Simulation summary

rhombohedral K$_{2}$CdSnI$_{6}$ (space group R3, rhombohedral), (0001) biaxial strain, ε = +1%
functional: GLLB-SC
hole mass (harmonic mean over directions): 0.813 m_e

triclinic C$_{18}$H$_{10}$Cl$_{2}$O$_{2}$S$_{2}$ (space group P$\bar{1}$, triclinic), uniaxial strain ∥ [100]: -3.6%
functional: HISS
remark: doubtful
hole mass (harmonic mean over directions): 6.096 m_e